Simulation summary

Calculations on the (001) surface of Pt2Mo-type VNi2 (Immm) (11.3 Å film) with WC yield a D(E) averaged from about 0.2 eV below to about 0.2 eV above E_F of 1.196 states/eV per atom. Calculations on an ultrathin sheet of NiSn₃O₄ with DFT-HSE06 (remark: doubtful) yield an E_vac − E_CBM of 3.35 eV. Calculations on W₃Mo₄ (C2/m) with EAM (force field) yield an atomic volume of 15.8 Å³ per atom. Calculations on MgIn₂Sb (Cm) with DFT-PBEsol yield a heat of formation of -0.07 eV per atom. With DFT-PBE, we obtain for In₂AlGa₂As₅ (P1) (remark: doubtful: it includes the strain energy of another functional's geometry) a heat of formation of -0.32 eV per atom. With revPBE, we obtain for the (10-10) surface of Ti3CN2 (P-3m1) (7.8 Å film) a workfunction of 3.43 eV. With PW91, we obtain for the (111) surface plane of CoCu₃ (Pm3̄m) (film 8.2 angstroms in thickness) a D(E) averaged from about 0.2 eV below to about 0.2 eV above E_F of 1.034 states/eV per atom, a spin polarisation of the electronic states near the Fermi level of -55.96 % and a max. atomic spin moment m_s of 1.575 μB. Calculations on Ti₂BC (P2₁/m) with DFT-PBE yield a D(E) averaged from about 0.2 eV below to about 0.2 eV above E_F of 0.414 states/eV per atom. With DFT-PBEsol, we obtain for the (110) surface plane of fluorite-type SrF₂ (film 6.1 angstroms in thickness) a mean nearest-neighbour (NN) spacing of 2.429 Å, a vertical distance between the film's topmost and bottommost nuclei of 4.001 Å and a smallest interatomic separation of 2.394 Å. Calculations on TaNbP₄ (Cm) with DFT-PBE yield an atomic volume of 16.1 Å³ per atom. Calculations on B on the Si site in SiSe₂ (Ibam) (8.33% B substitution) with PBE+D3(BJ) (remark: doubtful: the moment doesn't fit the electron count, so bands are partly filled on this k-mesh) yield a calculated largest E_g near the Fermi energy of 1.276 eV and a calculated ε(lowest unoccupied) − ε(highest occupied) of 0.000 eV. Experiment gives undoped SiSe2 (phase not stated) a band gap of 2.4 eV. With r2SCAN+D3(BJ), we obtain for GaAlTe₂ (P3m1) a hole eff. mass (directional harmonic avg.) of 0.386 m0. Calculations on a neutral vacancy on the Hf sublattice in HfTiO₄ (P2₁2₁2) (vs. pure elements, 24 atoms/cell) with SCAN (remark: doubtful: it includes the strain energy of another functional's geometry) yield a formation energy E_f of 17.57 eV. Calculations on Mn on the Co site in B20 CoSi (1 out of 16) with DFT-PBE yield a lattice parameter along the a axis of 4.438 Å, a mean distance between the dopant and its 13 nearest neighbours of 2.545 Å and a relative variation of the volume per atom of 0.534 %. With DFT-r2SCAN, we obtain for Pt₃PdGeSi₃ (Pm) a D(E) averaged from about 0.4 eV below to about 0.4 eV above E_F of 0.235 states/eV per atom. With SCAN, we obtain for Y on the Zr site in cubic Laves phase ZrMo₂ (1 out of 8) (remark: doubtful: it includes the strain energy of another functional's geometry) a ΔE_sub of 0.92 eV. With DFT-HSE06, we obtain for an ultrathin sheet of PbSb₂Te₄ (R3̄m) (layer number N = 1) an E_vac − E_CBM of 4.25 eV. With rigid-ion Morse (force field), we obtain for TiGeO₄ (Pnc2) a ΔE_mix vs. Pbcn GeO₂ and Pbcn TiO₂ of 8.629 meV per atom. Calculations on the (112̄0) surface plane of RbLaCl₄ (R3̄m) (film 10.2 angstroms in thickness) with DFT (LDA) (remark: doubtful: it includes the strain energy of another functional's geometry) yield a γ_surf of 0.25 J/m^2. Calculations on a neutral W vacancy in NbWS4 (P-6m2) (24-atom cell, from the pure elements) with optB88-vdW (remark: doubtful: it includes the strain energy of another functional's geometry) yield a formation energy E_f of 5.92 eV. With DFT-HSE06, we obtain for the (010) surface plane of Sb₄S₃Te₃ (Cm) (film 8.2 angstroms in thickness) an E_vac − E_CBM of 3.94 eV. Calculations on the (001) surface plane of BaLa₂ZrO₆ (P2₁/c) (film 9.0 angstroms in thickness) with DFT-PBE yield an E_vac − E_CBM of 1.22 eV. Calculations on Ca₂N (R3̄m) with DFT-PBEsol yield a lattice parameter along the a axis of 3.557 Å and a unit cell dimension c of 19.05 Å. Measurements on it find a = 3.638 Å (anti-CdCl2 type). Calculations on In₃As₂Sb (P3m1) with DFT-PBEsol yield a lattice parameter along the a axis of 4.409 Å and a unit cell dimension c of 10.81 Å. Calculations on PbSnSeTe (R3m) with HSE06@PBE yield a calculated energy band gap of 0.16 eV. With DFT (LDA), we obtain for a neutral vacancy on the Sn sublattice (next to 6 S) in Sn₄S₇Se (R3m) (24-atom supercell) (remark: doubtful: the moment doesn't fit the electron count, so bands are partly filled on this k-mesh) a total magnetic moment per cell of 2.689 μB and a max. atomic spin moment m_s of 0.238 μB. Calculations on the (11-20) surface of Ga2AlBAs4 (P3m1) (7.7 Å film) with DFT-r2SCAN yield an E_vac − E_CBM of 3.97 eV. With rev-vdW-DF2, we obtain for a sheet of WMoSTe3 (Pmc21) (2 layers) (remark: doubtful) an E_vac − E_CBM of 3.82 eV. With DFT-PBE, we obtain for baddeleyite-type TiO2 (P21/c) a smallest interatomic separation of 1.868 Å. With DFT-PBEsol, we obtain for Co (Fm-3m) a lattice parameter along the a axis of 3.469 Å, a mass density of 9.378 g/cm^3, a mean nearest-neighbour (NN) spacing of 2.453 Å and a mean Co–neighbor distance (12 nearest neighbors) of 2.453 Å. In the lab, Co (Fm-3m) shows a = 3.55 Å (β, fcc) and a density of 8.8 g/cm³ (fcc, 298 K). With r2SCAN+D4, we obtain for the (100) surface plane of KAg₂AsO₄ (I4̄2m) (film 14.7 angstroms in thickness) a γ_surf of 0.51 J/m^2. With DFT-PBEsol, we obtain for Ga on the Al site in AlAs (Cmc2₁) (-1% biaxial strain in the (101̄0) plane, 1/16 doping) a lattice parameter along the a axis of 3.971 Å, a b lattice parameter of 6.985 Å, a unit cell dimension c of 6.527 Å, a mean distance between the dopant and its 4 nearest neighbours of 2.447 Å and a relative variation of the volume per atom of -0.043 %.